[ΔSCF with r2SCAN] C_B(0,-1) C_B(0,0) C_N(0,-1) C_N(0,1) defect in hBN under (+1, +1)% strain: E(triplet) − E(ground state) = 1.08 eV